{"formula": "Bi3InS6", "sg": "P21/m", "xc": "r2SCAN shifted to the HSE06 gap + spin-orbit coupling", "real part of the refractive index at 589 nm with the electric field 4° off the a axis": 3.86, "refractive index n for 589 nm light polarised almost normal to the a–b plane": 3.99, "b-axis refractive index at 589 nm": 4.43}
{"formula": "SrLaMnWO6", "sg": "I-4", "xc": "r2SCAN+U", "principal EFG component Vzz at the W site [×10²¹ V/m²]": 3.11, "EFG asymmetry parameter η at the W site": 0.00}
{"formula": "MnZn6Ga2", "sg": "C2/m", "xc": "r2SCAN", "remark": "metallic, and in good metals electrons carry most of the heat", "bulk-to-shear modulus ratio": 2.98, "vl [km/s]": 4.01, "transverse acoustic velocity [km/s]": 1.93, "average sound velocity [km/s]": 2.17, "θ_Debye [K]": 265, "minimum lattice thermal conductivity [W/(m K)]": 0.73}
{"formula": "LiFePt6", "sg": "Fm-3m", "xc": "r2SCAN", "on-site magnetic moment m_Fe [μ_B]": 3.52, "on-site magnetic moment m_Pt [μ_B]": 0.18}
{"formula": "ZrSnSe2S2", "sg": "Pmn21", "xc": "r2SCAN+rVV10 shifted to the HSE06 gap", "refractive index along the a axis at 589 nm": 3.77, "b-axis refractive index at 589 nm": 3.62, "index of refraction for c-polarized light (589 nm)": 2.97}
{"formula": "TlAgPuBr5", "sg": "C2/c", "xc": "r2SCAN+U", "shortest Ag–Br bond length [Å]": 2.70, "shortest Pu–Br bond length [Å]": 2.86, "shortest Tl–Br bond length [Å]": 3.28}
{"formula": "B2 GdAg", "xc": "r2SCAN", "C11 [GPa]": 96.5, "C12 [GPa]": 54.0, "C44 [GPa]": 33.7}
{"formula": "La2Pt4Ga3As", "sg": "P-4m2", "xc": "r2SCAN", "Ga 4s electron count per atom (filled states)": 1.2, "occupied Ga 4s band centre relative to EF [eV]": -6.94, "Ga 4p electron count per atom (filled states)": 2.1, "occupied Ga 4p band centre relative to EF [eV]": -3.37, "As 4s electron count per atom (filled states)": 1.6, "occupied As 4s band centre relative to EF [eV]": -11.86}